Simulation summary

When a (010) film of Ba2InPbP (about 10 Å thick (on the ordered crystal's own axes), with Ga for the outermost In) is calculated with HSEsol, the ionization potential (IP) is 3.31 eV.